{"formula": "gaseous Ga(Me-amd)", "case": "name: (N,N'-dimethylacetamidinato)gallium", "xc": "binary-encounter-Bethe (BEB) theory on Hartree-Fock orbitals with an ωB97M-V threshold", "remark": "not checked against measurements", "σ_ion (total, electron impact, 8 eV) [Å²]": 0.0926, "σ_ion (total, electron impact, 10 eV) [Å²]": 0.866, "σ_ion (total, electron impact, 12 eV) [Å²]": 1.68, "σ_ion (total, electron impact, 15 eV) [Å²]": 3.20, "σ_ion (total, electron impact, 20 eV) [Å²]": 6.60, "σ_ion (total, electron impact, 30 eV) [Å²]": 11.8}
{"formula": "gaseous ScH2", "case": "name: scandium dihydride", "xc": "binary-encounter-Bethe (BEB) theory on Hartree-Fock orbitals with an ωB97M-V threshold", "remark": "not checked against measurements; Hartree-Fock's electronic state may differ from DFT's", "σ_ion (total, electron impact, 8 eV) [Å²]": 0.176, "σ_ion (total, electron impact, 10 eV) [Å²]": 0.488, "σ_ion (total, electron impact, 12 eV) [Å²]": 1.24, "σ_ion (total, electron impact, 15 eV) [Å²]": 2.45, "σ_ion (total, electron impact, 20 eV) [Å²]": 3.86, "σ_ion (total, electron impact, 30 eV) [Å²]": 5.20}